compound, symmetry, system, theory, remark, result, measured
Pb₃SnSeTe₃, P4/mmm, -, PBE, -, bulk modulus 40 GPa, -
ordered Sn₀.₅Ge₀.₅Se₂, P2/m, "sheet, 1 layer", rev-vdW-DF2, -, electron affinity 5.72 eV, -
Sn₅PbC₂Ge₄, C2, -, PET-OMAD-S (machine-learned potential), -, bulk modulus 63 GPa, -
InGaAl₂PN₃, Pm, -, PBE, -, mean distance from N to its 4 nearest neighbours 2.091 Å; mean distance from P to its 4 nearest neighbours 2.360 Å, -
HgSnN₂(112̄0) surface, P3m1, 7.1 Å film, PBEsol, -, electron affinity 5.20 eV, -
CaZrCo4Si4, C2/m, "(010) surface, 3.8 Å film", PBE, doubtful: it includes the strain energy of another functional's geometry, surface energy 2.05 J/m2, -
beta-NaFeO2-type ZnGeN₂(100) surface, -, 8.3 Å film, PBE, -, mean distance to the nearest neighbour 1.860 Å; distance between the film's outermost nuclei 6.708 Å; shortest distance between two atoms 1.785 Å, -
K₂PtF₆, P3̄m1, -, PBE, doubtful, theoretical widest gap near the Fermi level 2.584 eV, -
BiSbSeS₂, -, sheet, LDA, -, theoretical band gap 0.51 eV, -
YBiSSe₂, R3m, "sheet, 3 layers", LDA, -, theoretical band gap 0.00 eV, -
In₂NP(112̄0) surface, P3m1, 3.9 Å film, LDA, -, ionization energy 5.59 eV, -
Ru₃Co₄, C2/m, -, r²SCAN, -, density of states within about 0.2 eV of the Fermi level 1.271 states/eV per atom, -
Al₅InP₃As₃(010) surface, Cm, 6.0 Å film, PBEsol, -, surface energy 0.90 J/m2, -
BaNbSbO₆, P312, -, PBEsol, -, hole mass (harmonic mean over directions) 1.897 m_e; highest zone-centre vibration of the computed cell 698.0 cm⁻¹, -
rock-salt PbS(110) surface, -, 8.3 Å film, PBE, -, electron affinity 3.16 eV, PbS (Fm-3m): electron affinity = 4.6 eV (300 K)
Hf₄ZrTi₂IrSi₈, Pm, -, PET-OMat-S (machine-learned potential), -, formation energy -0.71 eV/atom, -
umangite (Cu₃Se₂), -, "(100)-oriented surface, 12.8 Å film", PBEsol, -, work function 5.50 eV, -
ordered Hf₀.₇₅Zr₀.₂₅S₂, -, sheet, PBEsol, doubtful, mean electron effective mass 0.46 m_e, -
AlBP2, P-6m2, -, LDA, -, theoretical band gap 0.80 eV, -
ordered GaTe₀.₅Se₀.₅, P3m1, "sheet, 1 layer", PBE+D3(BJ), doubtful, electron affinity 4.18 eV, -
CaCdCl₄, C2/m, "sheet, 2 layers", HSE06@PBE, -, ionization energy 8.98 eV, -
B₄N₂AsP, P1, -, rVV10, doubtful: it includes the strain energy of another functional's geometry, energy of mixing from B2NP and B2NAs in the Cm structure 8.507 meV/atom, -
ordered Zr₀.₅Ti₀.₅Si₂(110) surface, F222, 8.6 Å film, PBE, -, surface energy 1.98 J/m2, -
GaSb-I, -, -, LDA, -, volume 27.8 Å³/atom, -
Sc₂OSSe, P6₃mc, -, SevenNet-0 (machine-learned potential), -, volume 18.2 Å³/atom, -
Hg₂PBr, R3m, "neutral Br on the P site, 28-atom cell, from the pure elements", PBEsol, -, formation energy -1.33 eV, -
CrB-type NiB, -, "neutral B-site vacancy, 24-atom cell, B-rich", r²SCAN, -, formation energy 0.20 eV, -
orthorhombic CrVO₄(110) surface, Cmcm, 13.8 Å film, PET-OMat-S+D3(BJ) (machine-learned potential), -, surface energy 1.90 J/m2, -
zinc-blende AlAs(110) surface, -, 18.2 Å film, MS2, -, electron affinity 4.34 eV, AlAs (F-43m): electron affinity = 3.5 eV (approximate value)
ordered In₀.₈Ga₀.₂P, Cm, "neutral In-site vacancy (site 4 of 4), 30-atom cell", RPBE, -, theoretical gap between filled and empty levels 0.000 eV, -
Be2Cd2HgTe5, R3m, "(11-20) surface, 4.3 Å film", PBE+D3(BJ), -, ionization energy 5.37 eV, -
tiemannite (HgSe), -, "(110)-oriented surface, 13.0 Å film", PBEsol, -, ionization energy 5.24 eV, HgSe (F-43m): ionisation energy = 5.8 eV (photoelectric threshold)